Formula & Symmetry & Method & Result & experiment \\
\hline
Zr3S3SeTe2 & P31m, trigonal & r2SCAN+D3(BJ) & density 4.964 g/cm³; mean distance to the nearest neighbour 2.651 Å; lattice constant a 6.574 Å; lattice constant c 6.293 Å; mean distance from the Zr site to its 6 nearest neighbours 2.699 Å & - \\
CuO & R3m & r2SCAN & density 5.948 g/cm³; mean distance to the nearest neighbour 1.914 Å; lattice constant a 3.114 Å; lattice constant c 23.80 Å; mean distance from the Cu site to its 4 nearest neighbours 1.934 Å & CuO (C2/c): density 6.515 g/cm³ (single crystal, X-ray density, X-ray diffraction) \\
Mg3CdTeS3 & R3m, rhombohedral & r2SCAN & density 3.300 g/cm³; mean distance to the nearest neighbour 2.523 Å; lattice constant a 8.369 Å; lattice constant c 10.18 Å; mean distance from Te to its 4 nearest neighbours 2.722 Å; mean distance from S to its 4 nearest neighbours 2.508 Å & - \\
Hf4AgC2S & P-6m2, hexagonal & PBEsol & density 11.84 g/cm³; mean distance to the nearest neighbour 2.398 Å; lattice constant a 3.285 Å; lattice constant c 13.18 Å; mean distance from the Ag site to its 12 nearest neighbours 3.143 Å & - \\
Sc6Bi2SbS3 & C2/m, monoclinic & r2SCAN & density 5.769 g/cm³; mean distance to the nearest neighbour 2.718 Å; lattice constant a 6.748 Å; lattice constant b 11.69 Å; lattice constant c 6.983 Å; β of the conventional cell 108.8 ° & - \\
Ca2Mg4Te5S & C2/m, monoclinic & PBEsol & density 4.505 g/cm³; mean distance to the nearest neighbour 2.885 Å; lattice constant a 21.84 Å; lattice constant b 4.182 Å; lattice constant c 7.244 Å; β of the conventional cell 109.2 ° & - \\
Ta4Pd & I4/mmm, tetragonal & r2SCAN & density 15.85 g/cm³; mean distance to the nearest neighbour 2.824 Å; lattice constant a 3.286 Å; lattice constant c 16.11 Å; mean distance from the Ta site to its 14 nearest neighbours 3.016 Å & - \\
Ti5WAu2 & P-4m2, tetragonal & r2SCAN & density 10.44 g/cm³; mean distance to the nearest neighbour 2.584 Å; lattice constant a 5.055 Å; lattice constant c 5.088 Å; mean distance from the W site to its 14 nearest neighbours 2.935 Å & - \\